Computed values

DFT-r2SCAN run on ordered BaAg2Ga1.5Al0.5 [P-4m2, no. 115] finished: plasma energy ħω_p = 4.21 eV, root-mean-square Fermi velocity = 5.14 ×10⁵ m/s, figure of merit ρ0λ = 15.4 ×10⁻¹⁶ Ω m², minimum plasma energy ħω_p = 2.63 eV, largest principal plasma frequency = 4.81 eV, ρλ product along the best axis = 11.7 ×10⁻¹⁶ Ω m²
DFT-r2SCAN run on Al4RhSi2Sr [P4/mmm, no. 123] finished: plasma energy ħω_p = 3.49 eV, root-mean-square Fermi velocity = 6.49 ×10⁵ m/s, figure of merit ρ0λ = 28.1 ×10⁻¹⁶ Ω m², minimum plasma energy ħω_p = 2.82 eV, largest principal plasma frequency = 3.78 eV, ρλ product along the best axis = 24.2 ×10⁻¹⁶ Ω m²